Calculated properties

With LAK on r²SCAN geometries, we obtain for In2O3 (Ia-3) with Sn on 6.25% of the In sites (1.9×10²¹ cm⁻³) (periodic array of neutral dopants, site beside 6 O, at the undoped r2SCAN lattice, site symmetry -3, no spin-orbit coupling) (remark: the same calculation in HSE06 missed its lab check; another form is close in energy, and other methods may prefer it) a calculated ΔEg (undoped host, same electron density, jellium background) of -0.014 eV, an optical gap widening in a charged cell of the undoped host with as many extra electrons and a uniform positive background of 1.671 eV, an electron effective mass from the plasma frequency (undoped host in jellium, same n) of 0.462 m_e and an unscreened plasma energy ħω_p of the undoped host at the same electron density in jellium of 2.39 eV.

With rev-vdW-DF2//r²SCAN+rVV10, we obtain for the reaction HCl(g) → HCl(surface, split or whole) on pristine rutile TiO₂(110) after adsorption of 0.9 HCl/nm² (cell area 1.15 nm²) (remark: not checked against measurements; sensitive to the slab's thickness) a mean energy change of the reaction on going from zero to this coverage of -1.33 eV.

Calculations on the reaction HfCp2Cl2 → Hf(C5H5)2Cl* + Cl* (HfCp2Cl2 = dichlorobis(cyclopentadienyl)hafnium) on Mo (110), bare (cell footprint 1.12 nm², gas pressure set to 10 Pa) with transition-state theory on rev-vdW-DF2//r²SCAN+rVV10 (remark: this method missed its lab check on sticking probabilities; an upper limit; no saddle was found; with estimated vibrations) yield a log10 of the net rate per site in s⁻¹ at 150 °C, for this reaction in the absence of competing ones of 4.1, a log10 of the net rate per site in s⁻¹ at 250 °C, for this reaction in the absence of competing ones of 4.1, a log10 of the net rate per site in s⁻¹ at 350 °C, for this reaction in the absence of competing ones of 3.8 and a log10 of the net rate per site in s⁻¹ at 450 °C, for this reaction in the absence of competing ones of 1.7.

Calculations on the aqueous conversion of [SbF3(H2O)2] (roughly square pyramidal, singlet) to [SbF3] (trigonal pyramidal, singlet) (equation balanced using liquid H2O) with PBE0-D3(BJ)/SMD//B3LYP-D4 with no outer waters (remark: not checked against measurements) yield a ΔG⦵ at 25 °C of -6.6 kJ/mol.

Calculations on the loss of one H atom from adsorbed CH₂CN to the Ni(111) surface, leaving CHCN* and H* with r²SCAN+rVV10//rev-vdW-DF2 (remark: the same calculation in rev-vdW-DF2 missed its lab check) yield an activation energy from the adsorbed reactant of 0.91 eV.

With r2SCAN meta-GGA, we obtain for flat (211) face of RuAl in the CsCl structure, with no adatoms or overlayer ((1×1) surface cell) (remark: not checked against measurements) a fraction of electron reflection that is interband of 0.41.

With PBEsol on HSE06 geometries, we obtain for Al on Ga's site next to a vacancy of Ga in InGaZnO4 (space group P2/m) (Ga and Zn ordered in rows, charge -2, spin 1/2, about Cs symmetry, nucleus: Al with 5 O at 1.81 to 1.91 Å, part of the defect, 1.83 Å from the atom with the most spin) (remark: the isotropic part lacks core polarization) a ²⁷Al Fermi contact coupling A_iso of -23.0 MHz and a ²⁷Al dipolar hyperfine coupling b (A∥ = a_iso + 2b) of 0.47 MHz.

Calculations on the band of the Ge-Si stretch of SiH bonded to two Cl and Ge (mixed with the skeletal bend at SiH bonded to two Cl and Ge; one mode per cell) at the reacting site after the step SiH2Cl2(g) → SiHCl2* + H* (at the two atoms of one dimer (bare Ge and bare Ge)) on clean Si(001)-(2×1) surface (simulation cell of 2.4 nm²) with rev-vdW-DF2 (remark: not checked against measurements; the product may have lower forms) yield a per-cell infrared absorption intensity for light polarized normal to the surface of 0.3 km/mol.

Calculations on the reaction AsH2* → AsH* + H* (decomposition of an adsorbed fragment; the group's H moves to a surface As atom that is three or more bonds from its site, and its As atom bonds to a surface As atom that is three or more bonds from its site) at two bonded surface atoms (Ga-AsH2 and As-H) on otherwise clean GaAs(110) surface (surface supercell of 1.35 nm²) with r²SCAN+rVV10 (remark: this method missed its lab check on barriers; a lower path may exist) yield a ΔE‡ of 1.68 eV and a ΔE‡_rev of 0.03 eV.

With r²SCAN (VASP), we obtain for Al substituting for In at an intrinsic stacking fault (ISF) on (111) in indium phosphide (InP) (space group F4̄3m, cubic) (in the q = 0 charge state) (remark: not checked against measurements; no larger than its uncertainty) a change in the fault energy per 1% of sites (of the In sites, estimated for a dilute random solution) of 0.0 mJ/m².

With scalar-relativistic CCSD(T), we obtain for a pair of neutral Be and Os atoms in vacuum (CM-frame energies, classical scattering off the repulsive wall of the lowest electronic state found) (remark: not checked against measurements) a diffusion cross-section Q⁽¹⁾ at E = 100 eV of 2.35 Å², a diffusion cross-section Q⁽¹⁾ at E = 300 eV of 1.33 Å², a diffusion cross-section Q⁽¹⁾ at E = 1000 eV of 0.629 Å² and a diffusion cross-section Q⁽¹⁾ at E = 3000 eV of 0.279 Å².

Calculations on self-trapped holes (a peroxide at charge +2) in amorphous In-Ga oxide (In:Ga = 1:1) (on atoms within a few Å of an O site at the top of the valence band, originally bonded to Ga at 1.85 Å, In at 2.06 Å, In at 2.16 Å) with r2SCAN meta-GGA (remark: a learned potential made the glass; not checked against measurements, and a related check on crystals missed; a single hole may be bound too weakly; one site in one model) yield an effective U of the defect of -0.31 eV.

With RPBE//r²SCAN+rVV10, we obtain for the reaction SiH2Cl2(g) → SiH2Cl* + Cl* (dissociative adsorption; SiH2Cl goes to the Ge atom and Cl to the Si atom) at two bonded surface atoms (bare Si and bare Ge) on otherwise H-covered Si(110) (1.25 nm² cell) (remark: r2SCAN+rVV10 missed its lab check on barriers) a barrier height referenced to the adsorbed state of 0.27 eV, a saddle-point energy relative to the separated reactants of 0.54 eV, a ΔE‡_rev of 1.51 eV and an overall reaction barrier, maximum energy rise from any state to a subsequent state of 0.54 eV.

With DFT-LDA, we obtain for wurtzite AlN with 83.3% Ga on the cation sublattice (fully relaxed, one Ga₄₀Al₈N₄₈ SQS, lowest unconstrained polarization switching pathway found for 48 f.u.) (remark: not checked against measurements) a switching barrier Eb of 117.6 meV per formula unit.

Calculations on the reaction O-H* + SiMe3Cl → O-SiMe3* + HCl (first ligand exchange) on α-cristobalite SiO2(101) with 4.9 single silanols per nm² (1.63 nm² cell) with ωB97M-V//r²SCAN+rVV10 with a CCSD(T) cluster correction (remark: not checked against measurements) yield an adsorption energy of the reactant before it reacts (negative values mean binding) of -0.57 eV, an energy of reaction between isolated reactants and isolated products of -0.34 eV, a reaction energy ΔE, separated reactants → adsorbed products (before desorption) of -0.57 eV and an E_des of the gaseous product of 0.23 eV.

Calculations on polar orthorhombic (Pca21) ZrO₂ with Y on 3.12% of the cation sites and V on 3.12% of the cation sites (zero stress, one Zr₃₀YVO₆₄ special quasirandom structure (SQS)) with r²SCAN+rVV10 yield a cell volume normalised by the number of cation sites of 34.08 Å^3 and a mean polar shift of the anions from ideal fluorite positions of 0.263 Å.